- Mn2O5S (I4_1/amd): r2SCAN density ρ 3.78 g/cm3, E_hull (compound itself excluded from the hull) 90 meV/atom, cohesive energy 4.68 eV per atom
- MgAl2H8 (P2): vdW-DF-cx density ρ 1.40 g/cm3; vs measured: MgAl2H8 (P-3m1): density 1.1 g/cm³
- IrGe (P2_13): r2SCAN density ρ 13.73 g/cm3, E_hull (compound itself excluded from the hull) 163 meV/atom, cohesive energy 5.67 eV per atom, DOS at E_F 0.12 per eV per atom
- MoMn3Ba4O12 (R3m): r2SCAN+U density ρ 6.06 g/cm3, E_hull (compound itself excluded from the hull) 1 meV/atom
- Zn12Pd5Ca2 (Cm): r2SCAN density ρ 7.64 g/cm3, E_hull (compound itself excluded from the hull) 31 meV/atom, cohesive energy 2.68 eV per atom, DOS at E_F 0.36 per eV per atom
- double perovskite RuLa2LiO6: HSE06 density ρ 6.48 g/cm3, E_hull (compound itself excluded from the hull) -44 meV/atom
- NbInO3 (C2/m): PBE density ρ 4.23 g/cm3, E_hull (compound itself excluded from the hull) 25 meV/atom, cohesive energy 5.84 eV per atom
- TiCrN2 (R-3m): r2SCAN density ρ 5.79 g/cm3, E_hull (compound itself excluded from the hull) 29 meV/atom, cohesive energy 5.81 eV per atom, DOS at E_F 0.25 per eV per atom
- In2SbPo2 (P-3m1): r2SCAN+rVV10 density ρ 6.83 g/cm3, cohesive energy 2.80 eV per atom, DOS at E_F 0.009 per eV per atom
- Al5HgAg4Ba2 (Amm2): r2SCAN density ρ 6.42 g/cm3, E_hull (compound itself excluded from the hull) 3 meV/atom, cohesive energy 3.14 eV per atom, DOS at E_F 0.30 per eV per atom
- barium nickel tantalate (P-3m1): r2SCAN density ρ 7.97 g/cm3, E_hull (compound itself excluded from the hull) -49 meV/atom, cohesive energy 6.54 eV per atom; vs measured: density 8.017 g/cm³ (1:2 ordered hexagonal perovskite, theoretical density from lattice parameters)
- VNiO3 (Cmcm): r2SCAN density ρ 3.88 g/cm3, cohesive energy 5.57 eV per atom
- Fe3NaO5 (P2_1): PBE density ρ 3.42 g/cm3, cohesive energy 4.88 eV per atom
- Lu2KF7 (Cmmm): r2SCAN density ρ 5.40 g/cm3, E_hull (compound itself excluded from the hull) 33 meV/atom, cohesive energy 5.69 eV per atom
- Ca3La2Fe3O12 (P-1): r2SCAN density ρ 5.17 g/cm3, E_hull (compound itself excluded from the hull) -1 meV/atom, cohesive energy 5.74 eV per atom
- WCl2F3 (Cm): r2SCAN+U+rVV10 density ρ 4.30 g/cm3, E_hull (compound itself excluded from the hull) 120 meV/atom
- LiNi2Be8B (R3m): r2SCAN density ρ 3.56 g/cm3, E_hull (compound itself excluded from the hull) 63 meV/atom, cohesive energy 4.15 eV per atom, DOS at E_F 0.17 per eV per atom
- Cs4ZnP2 (R-3m): PBE density ρ 3.54 g/cm3, E_hull (compound itself excluded from the hull) -93 meV/atom, cohesive energy 1.95 eV per atom
- w-boron nitride (P6_3mc): PBE density ρ 3.45 g/cm3, E_hull (compound itself excluded from the hull) 94 meV/atom, cohesive energy 6.92 eV per atom; vs measured: density 3.47 g/cm³ (wurtzite, calculated from X-ray data); BN (phase not stated): cohesive energy 308.48 kcal/mol (single crystal, atomization enthalpy at 298.15 K)
- NbZn (P4/mmm): r2SCAN density ρ 8.28 g/cm3, E_hull (compound itself excluded from the hull) 67 meV/atom, cohesive energy 4.07 eV per atom, DOS at E_F 0.43 per eV per atom
- Os3Sn3Si4 (Im-3m): PBE density ρ 9.57 g/cm3, E_hull (compound itself excluded from the hull) 178 meV/atom, cohesive energy 5.41 eV per atom, DOS at E_F 0.42 per eV per atom
- PtUSi (Cmcm): r2SCAN density ρ 12.77 g/cm3, E_hull (compound itself excluded from the hull) 18 meV/atom, cohesive energy 6.19 eV per atom, DOS at E_F 0.80 per eV per atom
- Cr3LiO8 (C2/m): r2SCAN density ρ 3.45 g/cm3, E_hull (compound itself excluded from the hull) -23 meV/atom, cohesive energy 4.92 eV per atom
- Cu3Os2Ru4 (P-3m1): PBE density ρ 13.33 g/cm3, E_hull (compound itself excluded from the hull) 45 meV/atom, cohesive energy 6.01 eV per atom, DOS at E_F 0.68 per eV per atom